hcp Pb [P63/mmc, No. 194] (started as hcp) was studied in r2SCAN (remark: doubtful), where its energy relative to the fcc structure equals 9.36 meV/atom.